DFT results

crystal  space group  case  method  remark  ω$_{max}$(Γ) [cm-1]
Sb$_{2}$Se$_{2}$Te  No. 160  ε_[0001] = -2%, uniaxial  LDA  without LO-TO splitting  189
TaFePtPd  No. 119  +2% (001) biaxial strain  GGA-PBEsol  without LO-TO splitting  188
BaLaTe2  R-3m  +2% biaxial strain in the (0001) plane  SevenNet-0 (machine-learned potential)  without LO-TO splitting  96
Ti4Co7Ni  P2/m  at 20 GPa  GGA-PBEsol  without LO-TO splitting  462